zinc-blende AlP (F-43m), Ta on Al's site
functional: HSE
highest stable charge: 2 e
lowest stable charge: 0.00 e